First-principles data

crystal; symmetry; functional; remark; result
wurtzite lanthanum nitride; -; r2SCAN; signs depend on the cell's orientation; "ionic part of the EO coefficient r33 -5.76 pm/V; ionic part of the EO coefficient r13 5.73 pm/V; ionic part of the EO coefficient r51 1.43 pm/V"
ZrOSe; P2₁3, #198; r2SCAN; signs depend on the cell's orientation; ionic part of the EO coefficient r41 -0.87 pm/V
wurtzite GaAs; P63mc; r2SCAN; signs depend on the cell's orientation; "ionic part of the EO coefficient r33 0.96 pm/V; ionic part of the EO coefficient r51 -0.27 pm/V; ionic part of the EO coefficient r13 -0.33 pm/V"
MgCd₃O₄; P4̄3m, #215; r2SCAN; signs depend on the cell's orientation; ionic part of the EO coefficient r41 -0.72 pm/V
ZnAlPSe; R3m; r2SCAN; signs depend on the cell's orientation; "ionic part of the EO coefficient r33 0.36 pm/V; ionic part of the EO coefficient r22 -0.08 pm/V; ionic part of the EO coefficient r51 -0.01 pm/V; ionic part of the EO coefficient r13 -0.05 pm/V"
LaMgCuP₂; P3m1, #156; r2SCAN; signs depend on the cell's orientation; "ionic part of the EO coefficient r13 -1.84 pm/V; ionic part of the EO coefficient r51 -1.62 pm/V; ionic part of the EO coefficient r33 -1.20 pm/V; ionic part of the EO coefficient r22 0.68 pm/V"
Cd2Zn2TeSe3; C2; r2SCAN and r2SCAN+rVV10; signs depend on the cell's orientation; "ionic part of the EO coefficient r32 0.33 pm/V; ionic part of the EO coefficient r43 0.28 pm/V; ionic part of the EO coefficient r61 -0.46 pm/V; ionic part of the EO coefficient r12 -0.29 pm/V; ionic part of the EO coefficient r41 0.39 pm/V; ionic part of the EO coefficient r52 0.25 pm/V"
ZrTiO₄ (zirconium titanate); P1, #1; r2SCAN; signs depend on the cell's orientation; "ionic part of the EO coefficient r22 -2.73 pm/V; ionic part of the EO coefficient r23 -2.05 pm/V; ionic part of the EO coefficient r33 1.53 pm/V; ionic part of the EO coefficient r43 -0.84 pm/V; ionic part of the EO coefficient r53 -0.92 pm/V; ionic part of the EO coefficient r32 -0.66 pm/V"